{"compound": "CdLa", "space_group": "No. 63", "method": "SG4", "transverse acoustic velocity vT in polycrystalline form [km/s]": 1.530, "ΘD (elastic) [K]": 167.2}